Computed values

We ran r2SCAN on NiPd2Sn6 (P21/c) and found that its Bader volume averaged over Ni sites is 14.4 Å³, its Bader volume averaged over Pd sites is 20.4 Å³ and its Bader volume averaged over Sn sites is 22.7 Å³.
When AlGaAgZr (Pmmm, orthorhombic) is calculated with r2SCAN, the volume is 17.6 A^3/atom.
When GaPdRuZr (I4̄m2, tetragonal) is calculated with r2SCAN, the principal EFG component Vzz at the Ga site is 0.59 ×10²¹ V/m², the Ga-site field-gradient asymmetry parameter is 0.00, the unsigned quadrupole coupling constant (QCC) of Ga is 2.46 MHz and the highest ν_NQR(Ga) is 1.23 MHz.
We ran HSE06 on ULa₆S₁₂ (R3̄, rhombohedral) and found that its calculated band gap Eg is 2.06 eV.
When C₁₂H₈CdN₂O₃S₂ (P1̄, triclinic) is calculated with r2SCAN+rVV10, the volume is 10.6 A^3/atom.
We ran r2SCAN on ZnCoY (C2/m, monoclinic) and found that its saturation magnetic polarisation Js is 0.19 T and its electron spin polarisation at εF is 4 %.
We ran r2SCAN on Sc₆GeAs₂Te₃ (C2/m, monoclinic) and found that its worst-axis ρ0λ is 36.8 ×10⁻¹⁶ Ω m².
We ran r2SCAN on Au₃Ag₄Pd₂ (C2/m, monoclinic) and found that its worst-axis ρ0λ is 13.6 ×10⁻¹⁶ Ω m².
We ran r2SCAN on Ir₂CoLa₆ (P2₁/c, monoclinic) and found that its Bader volume averaged over La sites is 29.5 Å³, its Bader volume averaged over Co sites is 23.4 Å³ and its Bader volume averaged over Ir sites is 35.1 Å³.
When AgPd₃Sr₂As₄ (P4̄m2, tetragonal) is calculated with r2SCAN, the 4p orbital population per As atom (occupied states) is 3.9 and the DOS-weighted average of E − EF over occupied As 4p states is -3.33 eV.
We ran r2SCAN on Lu₅Ge₃O (I4/mcm, tetragonal) and found that its average partial charge on lutetium by Bader partitioning is 1.56 e, its average partial charge on germanium by Bader partitioning is -2.11 e and its average partial charge on oxygen by Bader partitioning is -1.47 e.
When the 99Ru Mössbauer parameters of IrRu₃ (Pmmn, orthorhombic) is calculated with r2SCAN, the mean isomer shift δ with respect to metallic ruthenium is -0.05 mm/s.
When AuO₂F (C222₁, orthorhombic) is calculated with HSE06, the calculated band gap Eg is 1.87 eV.
We ran r2SCAN on ordered Cs₀.₅Rb₁.₅HgPb (Pm, monoclinic) and found that its electron band mass is 0.60 m0.
We ran r2SCAN on ZrTiCu2Ge4 (P4mm) and found that its 4s orbital population per Ge atom (occupied states) is 1.4, its DOS-weighted average of E − EF over occupied Ge 4s states is -8.72 eV, its 4p orbital population per Ge atom (occupied states) is 2.9 and its DOS-weighted average of E − EF over occupied Ge 4p states is -3.29 eV.
We ran r2SCAN+U on Zn2MnTaO6 (P1) and found that its Weiss temperature θW is 5.1 K.